According to GGA-PBEsol, A15 V3Pt (space group Pm-3n) (+1.6% biaxial strain in the (001) plane) (remark: without LO-TO splitting) has a highest zone-center phonon of 285 cm⁻¹.
At the GGA-PBEsol level, Mg4Te2SSe (space group Pmm2) shows an electron effective mass of 0.22 electron masses.